PBEsol ΔSCF on r²SCAN geometries predicts that an Au substitutional on Ti in rutile (TiO$_{2}$) (charge -3, atom: Ti with 6 O at 1.82 to 2.01 Å, 3.6 Å from the defect) (remark: such values missed their lab check, which had only other elements; less sure, as charge may have moved towards the hole) has a core-level Ti 2p binding-energy shift (relative to the perfect crystal) of -0.75 eV. HSE06 ΔSCF on r²SCAN geometries predicts that a N substitutional on C next to a Ti substitutional on Si in 4H-SiC (4H polytype, charge +1, on the C site with 4 Si at 1.88 to 1.90 Å and the Si site with 4 C at 1.88 to 1.89 Å, atom: Ti with 3 C at 1.98 to 2.01 Å and 1 N at 2.03 Å, part of the defect) (remark: such values missed their lab check, which had only other elements) has a core-level Ti 2p binding-energy shift (relative to Ti on Si's site at charge 0) of 0.95 eV.